At the ωB97M-V//ωB97X-D3(BJ) level, the gas-phase ion-pair formation e⁻ + GaMe(NHMe) → GaMe⁺ + NHMe⁻ + e⁻ (remark: not checked against measurements) shows a thermochemical threshold E<sub>th</sub>(0 K) of 9.16 eV.